DFT-LDA predicts that a bilayer of α-In2Se3-type In2S3 (fourfold side up) on α-In2Se3-type In2S3 (fourfold side down) in AbBcA BaCcB stacking (under a vertical pressure of 2 GPa, sites lettered from the bottom, anions in capitals) (remark: not checked against measurements; a layer's own planes slip at some shifts, so it may keep its form only by symmetry) has a van der Waals gap (distance between facing atomic planes) of 2.519 Å, a potential step ΔV (upper minus lower vacuum) of 30.6 mV, an ω_shear (rigid layers) of 22.9 cm^-1, an interlayer breathing mode frequency in the rigid-layer approximation of 38.8 cm^-1 and a mean on-site electrostatic potential of the top layer with respect to that of the bottom layer of 29.8 mV.
DFT-LDA predicts that double-layer MoSSe with AbA BcB stacking order and S-terminated outer surfaces (planes S, Mo, Se, Se, Mo, S) (1 GPa out-of-plane compression, bottom-to-top site notation, anions capitalized) (remark: not checked against measurements) has a van der Waals gap (distance between facing atomic planes) of 2.989 Å, a potential step ΔV (upper minus lower vacuum) of -64.2 mV, an ω_shear (rigid layers) of 24.6 cm^-1, an interlayer breathing mode frequency in the rigid-layer approximation of 38.7 cm^-1, a valence band splitting at the K point (top two bands) of 80 meV and a mean on-site electrostatic potential of the top layer with respect to that of the bottom layer of -58.8 mV.
optB86b-vdW predicts that AbBcBbA BcCaCcB-stacked bilayer WSi2N4 with parallel layer orientation (4 GPa out-of-plane compression, bottom-to-top site notation, anions capitalized) (remark: not checked against measurements) has a van der Waals gap (distance between facing atomic planes) of 2.719 Å, a potential step ΔV (upper minus lower vacuum) of 264.9 mV, an ω_shear (rigid layers) of 22.0 cm^-1, an interlayer breathing mode frequency in the rigid-layer approximation of 42.5 cm^-1 and a mean on-site electrostatic potential of the top layer with respect to that of the bottom layer of 258.3 mV.
DFT-LDA predicts that a parallel GaSe-type AlS/PtS2 heterobilayer (AlS on top) in AbC/AbbA stacking (stacking order: bottom → top, anions: uppercase, in-plane lattices: strained to match) (remark: not checked against measurements) has a van der Waals gap (distance between facing atomic planes) of 2.836 Å, a potential step ΔV (upper minus lower vacuum) of 331.9 mV, an ω_shear (rigid layers) of 24.0 cm^-1 and an interlayer breathing mode frequency in the rigid-layer approximation of 32.7 cm^-1.